Computed values

5-layer stack of BN in Ab Ba Cb Ba Ab stacking, stacking written from the bottom layer up, anion sites capitalized by optB86b-vdW (remark: not checked against measurements) → VBM relative to the vacuum level above -5.913 eV, CBM energy referenced to the top-surface vacuum level -1.723 eV
7-layer MoSe$_{2}$ with AbA BcB CaC AbA BcB CaC AbA stacking, stacking written from the bottom layer up, anion sites capitalized by LDA (remark: not checked against measurements) → VBM relative to the vacuum level above -5.271 eV, CBM energy referenced to the top-surface vacuum level -4.659 eV
6-layer stack of H-MoTe2 in AbA BcB AbA BcB AbA BcB stacking, stacking written from the bottom layer up, anion sites capitalized by HSE06 on r2SCAN+rVV10 geometries (remark: not checked against measurements) → Γ-point valence band edge referenced to the upper vacuum level -5.155 eV, VBM weight on layer 1 from the bottom 3 %, VBM weight on layer 2 from the bottom 18 %, VBM weight on layer 3 from the bottom 29 %, VBM weight on layer 4 from the bottom 32 %, VBM weight on layer 5 from the bottom 15 %
two-layer heterostack of H-MoSTe atop WSe$_{2}$ with an AbA CbC stacking sequence and Te below and S above the upper layer's Mo plane, stacking sequence read from the bottom up, capital letters denote anions, lattice-matched by strain by HSE06 on r2SCAN+rVV10 geometries (remark: not checked against measurements) → Γ-point valence band edge referenced to the upper vacuum level -6.378 eV, VBM weight on layer 1 from the bottom 1 %, VBM weight on layer 2 from the bottom 99 %, CBM at K vs. vacuum (top surface) -5.107 eV, layer 1 contribution to the CBM (layers counted from the bottom) 100 %, layer 2 contribution to the CBM (layers counted from the bottom) 0.00 %
2L α-In$_{2}$Se$_{3}$ (AbBcA/BaCcB, tetrahedral sides outward), out-of-plane pressure of 1 GPa, stacking labeled bottom to top, anions in uppercase by rev-vdW-DF2 with spin-orbit coupling (remark: not checked against measurements; a layer's own planes slip at some shifts, so it may keep its form only by symmetry) → VBM energy at 0.42 of the way from Γ to K, with the vacuum level above the slab set to zero -5.117 eV, VBM weight on layer 1 from the bottom 51 %, VBM weight on layer 2 from the bottom 49 %, CBM energy at the Γ point referenced to the top-surface vacuum level -4.741 eV, layer 1 contribution to the CBM (layers counted from the bottom) 48 %, layer 2 contribution to the CBM (layers counted from the bottom) 52 %
bilayer of WSSe (Se-W-S from the bottom) on MoSSe (Se-Mo-S from the bottom) in AbA CaC stacking, stacking sequence read from the bottom up, capital letters denote anions, lattice-matched by strain by HSE06 on r2SCAN+rVV10 geometries (remark: not checked against measurements) → Γ-point valence band edge referenced to the upper vacuum level -6.123 eV, VBM weight on layer 1 from the bottom 15 %, VBM weight on layer 2 from the bottom 85 %, CBM at K vs. vacuum (top surface) -5.027 eV, layer 1 contribution to the CBM (layers counted from the bottom) 100 %, layer 2 contribution to the CBM (layers counted from the bottom) 0.00 %
an SnS-type monolayer of GeSe, at -1% biaxial strain, relaxed from a polar start by LDA (remark: not checked against measurements) → VBM relative to the vacuum level above -4.239 eV, CBM energy referenced to the top-surface vacuum level -3.600 eV
two-layer heterostack of H-WSTe atop WSe$_{2}$ with an AbA CbC stacking sequence and S below and Te above the upper layer's W plane, stacking sequence read from the bottom up, capital letters denote anions, lattice-matched by strain by rev-vdW-DF2 with spin-orbit coupling (remark: not checked against measurements) → valence band maximum at the K point with respect to the top-surface vacuum level -3.790 eV, VBM weight on layer 1 from the bottom 99 %, VBM weight on layer 2 from the bottom 1 %, CBM energy at 0.56 of the distance from Γ to K, referenced to the top-surface vacuum level -3.339 eV, layer 1 contribution to the CBM (layers counted from the bottom) 4 %, layer 2 contribution to the CBM (layers counted from the bottom) 96 %
two-layer HfSe$_{2}$ with antiparallel alignment and atomic planes ordered AbC AcB from bottom to top, -4% equibiaxial strain, bottom-up stacking notation, uppercase anions by optB86b-vdW (remark: not checked against measurements; rough, as the gap is nearly or fully closed) → VBM relative to the vacuum level above -5.112 eV, CBM energy referenced to the top-surface vacuum level -5.259 eV
two-layer PtSe$_{2}$ with antiparallel alignment and atomic planes ordered AbC AcB from bottom to top, -2% equibiaxial strain, bottom-up stacking notation, uppercase anions by rev-vdW-DF2 (remark: not checked against measurements) → VBM relative to the vacuum level above -5.266 eV, CBM energy referenced to the top-surface vacuum level -4.665 eV
antiparallel bilayer of PtS2 on H-MoTe2 in AbA CbA stacking, stacking sequence read from the bottom up, capital letters denote anions, lattice-matched by strain by HSE06 on r2SCAN+rVV10 geometries (remark: not checked against measurements) → valence band maximum at the K point with respect to the top-surface vacuum level -5.426 eV, VBM weight on layer 1 from the bottom 99 %, VBM weight on layer 2 from the bottom 1 %, conduction-band minimum E$_{CBM}$ at fractional position 0.50 along Γ→M, with the vacuum level above set to zero -4.373 eV, layer 1 contribution to the CBM (layers counted from the bottom) 9 %, layer 2 contribution to the CBM (layers counted from the bottom) 91 %
a bilayer of α-In2Se3-type Ga2S3 (fourfold side down) in AbBcA BcCaB stacking, sites lettered from the bottom, anions in capitals by HSE06 on r2SCAN+rVV10 geometries (remark: not checked against measurements) → VBM vs. upper vacuum level (at 0.31 of Γ→M) -7.507 eV, VBM weight on layer 1 from the bottom 0.00 %, VBM weight on layer 2 from the bottom 100 %, CBM energy at the M point referenced to the top-surface vacuum level -6.384 eV, layer 1 contribution to the CBM (layers counted from the bottom) 99 %, layer 2 contribution to the CBM (layers counted from the bottom) 1 %